Calculated properties

trigonal Ge3La6S14 (space group P3, No. 143); HSE06 + SOC; a-axis Seebeck coefficient αa (undoped, T = 900 K) -670 μV K⁻¹; thermoelectric power of the undoped crystal parallel to the c axis at 900 K -603 μV K⁻¹